Computed values

single-layer ZrNCl contacted by Zn (10-10) by r²SCAN+rVV10 with HSE06 band edges (remark: this method failed a lab check: a barrier's change between two contacts, against spectra) -> electron barrier 0.213 eV, hole barrier 2.67 eV
InGeSe [R-3m, #166] by r²SCAN+rVV10 -> calculated band gap 0.40 eV
perovskite YCrO3 (100)/cubic GaSb (110) by r²SCAN+rVV10 -> work of separation 0.799 J/m², shortest distance across 1.84 Å, interface dipole -0.313 eV
GaN–amorphous Ga0.7Sc0.3O1.5 interface by r²SCAN (remark: a learned potential made the glass) -> insulator density 4.45 g/cm³, insulator's optical permittivity 3.51
cubic GaP (110)/tetragonal RbAgO (110) heterostructure, lattice match 2 by r²SCAN+rVV10 with HSE06 band edges -> valence offset (film less substrate) -0.0403 eV, conduction offset (film less substrate) -0.709 eV
tetragonal Ir3Si (101)/cubic SiC2N4 (111) by r²SCAN+rVV10 -> shortest distance across 2.14 Å
hexagonal WN (10-10)/InSe (0001) [P63/mmc] contact by r²SCAN+rVV10 with HSE06 band edges (remark: this method failed a lab check: a barrier's change between two metals on one substrate) -> electron barrier 0.502 eV, hole barrier 0.620 eV
hexagonal Ti (10-10)/hexagonal Ti2InN (10-10) by r²SCAN+rVV10 -> work of separation 3.06 J/m², shortest distance across 2.20 Å, contact potential 0.102 eV
Zn4BeS5 [I-4m2, #119] by HSE06 -> complexity factor of the electrons in HSE06 1, electron mass in HSE06, in the lightest direction 0.23 mₑ, electron mass in HSE06, in the heaviest direction 0.27 mₑ, least vertical distance from the electrons' band to the next, near its edge, in HSE06 0.33 eV, assured complexity factor of the electrons in HSE06 1, assured density-of-states mass of the electrons in HSE06 0.24 mₑ
Pbcn CaB2O4(001) on Pn-3m Cu2O(110) by r²SCAN+rVV10 with HSE06 band edges -> valence offset (film less substrate) -3.97 eV, conduction offset (film less substrate) 1.30 eV
orthorhombic CuTe (001)/bcc W (100) by r²SCAN+rVV10 -> work of separation 2.29 J/m², shortest distance across 2.76 Å, contact potential 0.381 eV
orthorhombic ZrSi (010)/rhombohedral CuGaO2 (01-12) by r²SCAN+rVV10 -> shortest distance across 1.78 Å, interface dipole 0.0762 eV
SrHfO3 (001) (orthorhombic perovskite type) with an Au (001) overlayer by r²SCAN+rVV10 with HSE06 band edges -> electron barrier 2.79 eV
Rb2HfS3 [Pnma, #62] by r²SCAN -> volume 30.9 Å³ per atom
Ti3TaC4 [Pm-3m] by r²SCAN -> bulk modulus 286 GPa
monoclinic CuAl (001)/rhombohedral NaInS2 (10-14) contact by r²SCAN+rVV10 with HSE06 band edges (remark: this method failed a lab check: a barrier's change between two metals on one substrate) -> electron barrier 0.405 eV, hole barrier 2.40 eV
Fm-3m HoAs(100) on Pnma YCuS2(100) by r²SCAN+rVV10 with HSE06 band edges (remark: this method failed a lab check: a barrier's change between two metals on one substrate; 4f levels left out) -> electron barrier 1.08 eV, hole barrier 1.57 eV
AlB2-type YbSi2 (10-11)/orthorhombic InS (100) by r²SCAN+rVV10 (remark: this method failed a lab check: work of separation) -> work of separation 0.861 J/m²
R-3m LiCoO2(10-14) on P-3m1 MgBr2(0001) by r²SCAN+rVV10 with HSE06 band edges -> valence offset (film less substrate) 1.76 eV, conduction offset (film less substrate) 0.550 eV
monoclinic Sc2Si2O7 (110)/thortveitite-type In2Si2O7 (110) heterostructure by r²SCAN+rVV10 with HSE06 band edges -> valence offset (film less substrate) 0.183 eV, conduction offset (film less substrate) 1.79 eV
amorphous ZrO2 covered by GaLa by r²SCAN (remark: a learned potential made the glass; this method failed a lab check: effective work function on HfO₂) -> effective work function 3.58 eV
orthorhombic Pd3B (010)/rhombohedral GeSb2Te4 (0001) by r²SCAN+rVV10 (remark: this method failed a lab check: work of separation) -> work of separation 1.49 J/m²
orthorhombic Sc2Se3 (001)/rhombohedral RbLaO2 (10-14), lattice match 3 by r²SCAN+rVV10 -> work of separation 0.914 J/m², shortest distance across 1.95 Å, interface dipole 3.06 eV
bilayer with HfSe2 on top of GaSe by HSE06 with r²SCAN's spin-orbit shift -> calculated lower sheet's gap 2.98 eV, calculated upper sheet's gap 1.13 eV